OsLi2F6 (P4_2/mnm) by a test of r2SCAN's magnetic order (no splitting calculated) -> HSE06 mean altermagnetic band splitting 0.000 eV
FeLiF5 (C2/c) by a test of r2SCAN+U's magnetic order (no splitting calculated) -> HSE06 mean altermagnetic band splitting 0.000 eV